Calculated properties

We ran DFT (r2SCAN) on the (100) surface of LiRuO3 (space group Pnma) (10.3 Å film) and found that its mean nearest-neighbor separation is 1.854 Å, its slab thickness between the outermost nuclei is 10.12 Å and its minimum distance between any two atoms is 1.737 Å.
When intermetallic VCrFe2 (space group F-43m, No. 216) is calculated with DFT (PBEsol), the lattice parameter a is 5.632 Å, the volumetric mass density is 7.981 g/cm3, the mean nearest-neighbor separation is 2.439 Å and the minimum distance between any two atoms is 2.439 Å.
We ran PBE0 on In4AlGa7P6As6 (space group P1, No. 1) (remark: doubtful: it includes the strain energy of another functional's geometry) and found that its ΔE_mix vs. P1 In2Ga4P3As3 and P1 In2Al4P3As3 is 1.903 meV atom⁻¹.
We ran r²SCAN+SOC on Ta substituting for Sr in SrCa2Ga2 (space group I4/mmm) (1 in 5) and found that its substitution energy E_sub is 4.10 eV.